Simulation summary

Q: What does GGA-PBEsol give for Ba$_{3}$Si$_{5}$ (P$\bar{6}$2m)?
A: The volume per atom is 27.4 Å³/atom.

Q: What does HSE give for CsHI$_{2}$ (I4/mcm) (remark: doubtful)?
A: The electron effective mass is 0.65 m₀.

Task: estimate the optPBE-vdW result for Cd3Mg4S6Se (R3m).
Answer: volume per atom 25.0 Å³/atom

Task: estimate the optB88-vdW+SOC result for Mg$_{2}$Mn$_{2}$SeTe$_{3}$ (P$\bar{4}$m2) (remark: not the ground state).
Answer: net spin moment 1.25 μ_B/atom

Q: What does DD-r2SCANH give for Sn$_{2}$Ge$_{3}$S$_{2}$Te$_{3}$ (Cm) (+1% [100] uniaxial strain) (remark: doubtful: the k-points may have missed a band edge, or a crossing of bands)?
A: The calculated band gap is 0.76 eV.

Task: estimate the GGA-PBEsol result for Al4PN3 (P-43m) (remark: doubtful).
Answer: average lattice thermal conductivity at 300 K 62.96 W/m·K and direction-averaged lattice contribution to the thermal conductivity at 300 K with every element isotopically pure 62.98 W/m·K

Task: estimate the LDA result for CuSn$_{3}$O$_{4}$ (Amm2) (remark: doubtful: it includes the strain energy of another functional's geometry).
Answer: E$_{f}$ -1.32 eV/atom

Q: What does HSE give for Mo2PdSi3 (Amm2) (on the lattice of Mo2GeSi3) (remark: without LO-TO splitting)?
A: The maximum zone-center phonon frequency (no LO-TO splitting) is 351 cm^-1.

Task: estimate the r2SCAN+D3(BJ) result for ZrSSe (P3m1) (at 4.5 GPa).
Answer: volume per atom 21.9 Å³/atom

Task: estimate the PBEsol+DMFT result for VCrIr3Fe3 (P-6m2).
Answer: calculated band gap 0.00 eV

Q: What does GGA-PBEsol give for Cd$_{3}$Se$_{2}$Te (I$\bar{4}$m2)?
A: The density is 5.716 g/cc, the average nearest-neighbor distance ⟨d$_{NN}$⟩ is 2.675 angstrom, the unit-cell parameter a is 4.413 angstrom, the c-axis lattice parameter is 18.58 angstrom and the mean Cd-site bond distance (CN = 4) is 2.697 angstrom.

Task: estimate the r2SCAN+rVV10 result for CoC$_{2}$N$_{2}$S$_{2}$ (C2/m) (at 1.5 GPa).
Answer: longest S bond length in the first coordination shell 1.638 angstrom and volume change -5.310 %

Q: What does HISS+SOC give for 2H-BaNiO3 (P63/mmc) (-2% uniaxial strain along [0001])?
A: The lowest zone-center optical phonon frequency (negative if imaginary) is 45.16 cm^-1.

Q: What does PET-MAD-S 1.6 (machine-learned potential) give for NaLiZrF$_{6}$ (P312)?
A: The modulus of rigidity (Hill average) is 19.17 GPa, the polycrystalline Young's modulus (Hill) is 48.73 GPa, the second-order elastic constant C$_{11}$ is 71.31 GPa, the second-order elastic constant C$_{12}$ is 30.43 GPa, the second-order elastic constant C$_{13}$ is 22.26 GPa and the second-order elastic constant C$_{33}$ is 41.56 GPa.

Task: estimate the HSE result for Pb$_{5}$S$_{4}$Te (P3m1).
Answer: calculated band gap 1.25 eV

Q: What does HSE give for BaMg$_{3}$ (P6$_{3}$/mmc) (constrained to the CaMg$_{3}$ lattice)?
A: The calculated band gap is 0.00 eV.